compound & method & remark & formation energy ΔE$_f$ with respect to gaseous NH$_3$ and H$_2$ [eV] \\
\hline
NH/Ru(10-11) & r²SCAN+rVV10//rev-vdW-DF2 & the same calculation in rev-vdW-DF2 missed its lab check & -1.03 \\